{"compound": "α-cristobalite SiO2(101) surface with 4.9 single silanol groups per nm²", "system": "band of the antisymmetric C-H stretch of CH2 bonded to two C (one mode per cell) at the reacting site before the step O-Ru(EtCp)* + N2H4 → O-Ru(NHNH2)* + EtCpH (earlier: Ru(EtCp)(dmpd) binds at O-H and loses dmpd as Hdmpd; dmpd = 2,4-dimethylpentadienyl), 1.6 nm² surface cell", "method": "r²SCAN+rVV10", "⟨d⟩ of the stretching bonds [Å]": 1.097, "Cartesian interatomic force constant along the bond [eV/Å²]": 28.8}